DFT results

BiAlO2Te (#107); SevenNet-l3i5 (machine-learned potential); lowest ω_opt(Γ) (< 0 if imaginary) 81.80 cm⁻¹
ordered Ga0.5Al0.5P0.75As0.25 (#38); DFT-PBE; volume per atom 21.5 Å3/atom
Ga2YBN4 (#6); DFT-r2SCAN; CBM effective mass 0.22 m_0
ordered Sn0.5Si0.25Ge0.25O2 (#1), under biaxial strain of +0.8% in the (010) plane; DFT-PBEsol; volume per atom 18.3 Å3/atom
titanium silicide (TiSi) (#225); RPBE; volume per atom 16.9 Å3/atom
vanadium tin nitride (V5SnN6) (#12); PET-OMat-S (machine-learned potential); ΔHf -0.58 eV per atom
Zr2TiPtSi4 (Pm), +2% biaxial strain in the (001) plane; DFT-r2SCAN; cell length a 5.118 Å; b lattice parameter 3.811 Å; length of lattice vector c 7.030 Å; density 6.554 g/cm³; avg. NN distance rNN 2.525 Å; shortest bond length from Pt to its first coordination sphere 2.407 Å
MnFe3Ni4 (P2/m); MEAM (force field); volume per atom 11.6 Å3/atom